{"formula": "•N≡Si2Ga center near the Si3N4 interface with polar GaN surfaces", "case": "1.5 Å into the amorphous Si3N4 from interface 1, the Ga face, (0001), of GaN against Si3N4, total charge 0, reaction: N-H + H′2 → N-H′ + HH′", "xc": "r2SCAN+rVV10", "remark": "one path at one site in one model; not checked against measurements", "Ea,fwd [eV]": 1.45, "back-reaction barrier, Eb,rev [eV]": 1.45, "reaction energy [eV]": 0.00}
{"formula": "hexagonal La2O3", "sg": "P-3m1", "case": "C on La's site, charge +3, spin 1, about C1 symmetry, nucleus: O with 5 La at 2.70 to 2.79 Å and 2 O at 2.94 to 2.99 Å, with the most spin", "xc": "PBEsol on HSE06 geometries", "remark": "a lower, rearranged state exists; not fully relaxed", "isotropic ¹⁷O HFCC [MHz]": -9.38, "anisotropic ¹⁷O hyperfine coupling constant b (A∥ = a + 2b) [MHz]": -41.5, "¹⁷O quadrupole coupling constant [MHz]": -9.84, "net unpaired spin inside the atomic Voronoi polyhedron [electrons]": 0.603}
{"formula": "AlN glass", "case": "one Ar atom, at one cell's lowest site, centred 2.19 Å from the nearest atom of the undisturbed glass, closest contact Ar to N 2.46 Å", "xc": "rev-vdW-DF2 on r2SCAN+rVV10 geometries", "remark": "not checked against measurements; a learned potential made the glass", "solution energy (relative to the free gas, negative if bound) [eV]": 3.34}
{"formula": "F-covered InP(110) at a coverage of 2.7 F atoms/nm², starting from the clean surface", "case": "1.47 nm² cell", "xc": "r2SCAN+rVV10", "remark": "a rebuilt layer, which a real surface needn't reach; this method missed its lab check on level shifts", "highest occupied energy level in the top half of the slab with respect to vacuum [eV]": -5.43, "E_CBM − E_vac for the slab's top half [eV]": -3.89}
{"formula": "reaction CHF2CF2(g) + e⁻ → C2HF3⁻(g) + F(g)", "case": "parent molecule: 1,1,2,2-tetrafluoroethyl radical", "xc": "PBE0-D3(BJ)//ωB97X-D3(BJ)", "remark": "not checked against measurements", "Eth (thermochemical, 0 K) [eV]": 3.19}
{"formula": "breakdown of SiH2CH3 already adsorbed on Co/Si-terminated CoSi2(110) into CH3* and SiH2*", "xc": "r2SCAN+rVV10//rev-vdW-DF2", "remark": "the same calculation in rev-vdW-DF2 missed its lab check", "activation barrier relative to the adsorbed reactant [eV]": 1.15}
{"formula": "bare W(110)", "case": "(tert-butylimido)tris(dimethylamido)tantalum adsorbed on a full inhibitor layer of aniline (bound by aniline → C6H6N* + ½ H2; 2.0 per nm²), less one molecule per cell,, 1.48 nm² cell, gas at 10 Pa", "xc": "transition-state theory on r2SCAN+rVV10", "remark": "not checked against measurements; with estimated vibrations", "log10 of the equilibrium site occupancy (fraction of sites) by the intact molecule at 250 °C, neglecting reactions": 0.0}
{"formula": "formation of [Si(C4H3O6)(OH)3]²⁻(aq) and H⁺(aq) from [Si(C4H4O6)(OH)3]⁻(aq)", "case": "ligand, in any protonation state: L-tartrate", "xc": "DLPNO-CCSD(T)/CBS//B3LYP-D4 plus ωB97M-V/SMD solvation with no outer waters and a literature proton hydration energy", "remark": "the same calculation in ωB97M-V/SMD missed its lab check; the method's mean absolute error on like measurements is 4.4 log units", "acid dissociation exponent at 25 °C": 5.2}